Simulation summary

bare Ir(111) slab, reaction C4H9S* → C4H9* + S* at a full inhibitor layer of butanethiol (bound by BuSH → C4H9S* + ½ H2; 5.7 per nm²), 1.59 nm² cell by rev-vdW-DF2//r2SCAN+rVV10 (remark: r2SCAN+rVV10 missed its lab check on layers' densities and losses) -> activation barrier 0.66 eV
amorphous SiO2 with 4.1 OH per nm², MoO2Cl2 adsorbed on a full inhibitor layer of phenylphosphonic acid (bound by PhPO3H2 + OH* → PC6H6O3* + H2O; 3.4 per nm²), less one molecule per cell,, 1.45 nm² cell by transition-state theory on optB88-vdW//r2SCAN+rVV10 (remark: not checked against measurements; one patch of a glass that a learned potential made; the slab has a lower form; with estimated vibrations) -> Arrhenius activation energy of molecular desorption (400 °C) 1.40 eV, log10 of the rate constant of molecular desorption in s⁻¹ (250 °C) 4.6, log10 of the rate constant of molecular desorption in s⁻¹ (400 °C) 7.6, log10 of the rate constant of molecular desorption in s⁻¹ (550 °C) 9.5
bare W(110), ZrCl4 adsorbed on a full inhibitor layer of butanethiol (bound by BuSH → C4H9S* + ½ H2; 6.1 per nm²), less one molecule per cell,, 1.48 nm² cell by r2SCAN+rVV10 (remark: not checked against measurements; it binds more strongly between the inhibitors; the reference layer relaxed to a lower form) -> molecular adsorption energy (negative if bound) -0.52 eV
bare Ru(0001), reaction Ru(acac)2(CO)2 → Ru(acac)2(CO)* + CO* (Ru(acac)2(CO)2 = bis(acetylacetonato)dicarbonylruthenium) at a full inhibitor layer of butanethiol (bound by BuSH → C4H9S* + ½ H2; 5.7 per nm²), 1.57 nm² cell, gas at 10 Pa by transition-state theory on optB88-vdW//r2SCAN+rVV10 (remark: not checked against measurements; a surface atom is drawn up, over an unknown barrier; from a constrained structure, not a true saddle; the final products' energy is unknown; with estimated vibrations) -> log10 of the net rate per site in s⁻¹, ignoring competing reactions (150 °C) -59.9, log10 of the net rate per site in s⁻¹, ignoring competing reactions (250 °C) -49.1, log10 of the net rate per site in s⁻¹, ignoring competing reactions (350 °C) -41.8
bare Cu(100), reaction MoCl5 → MoCl4* + Cl* at a full inhibitor layer of aniline (bound by aniline → C6H6N* + ½ H2; 3.9 per nm²), 1.01 nm² cell, gas at 10 Pa by transition-state theory on rev-vdW-DF2//r2SCAN+rVV10 (remark: not checked against measurements; from a constrained structure, not a true saddle; the inhibitors move aside, over an unknown barrier; the top may be a constrained point on the way into the layer; with estimated vibrations) -> log10 of the reverse rate constant in s⁻¹ (400 °C) 0.2
bare TiN(100) surface, bis(ethylcyclopentadienyl)ruthenium adsorbed on a full inhibitor layer of iodoethane (bound by EtI → C2H5* + I*; 1.7 per nm²), less one molecule per cell,, 1.78 nm² cell by transition-state theory on r2SCAN+rVV10 (remark: not checked against measurements; with estimated vibrations) -> Arrhenius activation energy of molecular desorption (250 °C) 1.43 eV, log10 of the prefactor of molecular desorption in s⁻¹ (250 °C) 18.2, log10 of the rate constant of molecular desorption in s⁻¹ (150 °C) 1.2, log10 of the rate constant of molecular desorption in s⁻¹ (250 °C) 4.5, log10 of the rate constant of molecular desorption in s⁻¹ (350 °C) 6.7
wurtzite CoO(0001) with 5.7 bridging OH per nm² (a model of cobalt's native oxide), reaction Ru(EtCp)2 → C14H17Ru* + H* (by C-H scission, and then H2O leaves to the gas; Ru(EtCp)2 = bis(ethylcyclopentadienyl)ruthenium) at a full inhibitor layer of 3-hexyne (bound by hexyne + H* → C6H11*; 2.8 per nm²), 1.40 nm² cell, gas at 10 Pa by transition-state theory on optB88-vdW//r2SCAN+rVV10 (remark: not checked against measurements; from a constrained structure, not a true saddle; the highest top is that of the by-product's leaving; the true top may be higher; this method nearly closes the oxide's gap; with estimated vibrations) -> log10 of the net rate per site in s⁻¹, ignoring competing reactions (150 °C) -22.9, log10 of the net rate per site in s⁻¹, ignoring competing reactions (250 °C) -18.8, log10 of the net rate per site in s⁻¹, ignoring competing reactions (350 °C) -15.9
amorphous HfO2 with 6.7 OH per nm², reaction Hf(NMe2)4 → HfC8H24N4(H)* (in which the surface's O-H bond parts, with what it took from the surface in brackets; Hf(NMe2)4 = tetrakis(dimethylamido)hafnium) at a full inhibitor layer of isopropanol (bound by iPrOH + OH* → C3H7O* + H2O; 5.0 per nm²), 1.19 nm² cell by ωB97M-V//r2SCAN+rVV10 (remark: not checked against measurements; a product has no bond to the surface, and might desorb; one patch of a glass that a learned potential made) -> reaction energy (from the separated reactants to the adsorbed products) 0.57 eV
bare TiC(100) surface, reaction Ru(EtCp)2 → Ru(EtCp)* + EtCp* (Ru(EtCp)2 = bis(ethylcyclopentadienyl)ruthenium), 1.21 nm² cell by optB88-vdW//r2SCAN+rVV10 (remark: not checked against measurements) -> reaction energy (from the separated reactants to the adsorbed products, with the surface annealed) -0.90 eV
β-Si3N4(0001) with 6.0 OH and 6.0 NH per nm², reaction O-H* + MoCl5 → O-MoCl4* + HCl at a full inhibitor layer of bis(dimethylamino)dimethylsilane (bound by SiMe2(NMe2)2 + H* → SiC4H12N* + C2H7N; 2.0 per nm²), 1.50 nm² cell, gas at 10 Pa by transition-state theory on optB88-vdW//r2SCAN+rVV10 (remark: not checked against measurements; the slab has a lower form; with estimated vibrations) -> Arrhenius activation energy of the reaction from the adsorbed state (400 °C) 2.30 eV, log10 of the rate constant of the reaction from the adsorbed state in s⁻¹ (400 °C) -5.1, log10 of the reaction probability per collision (400 °C) -16.8